First-principles data

Crystal  Symmetry  Theory  Result
HfTi2Mn  No. 71  r2SCAN meta-GGA  incompressibility 140 GPa
YSc2Zr  No. 38  r2SCAN meta-GGA  hyperbolic spectral bandwidth Δ(ħω) 0.00 eV; ⟨ε_2^inter⟩ (800–2500 nm) 30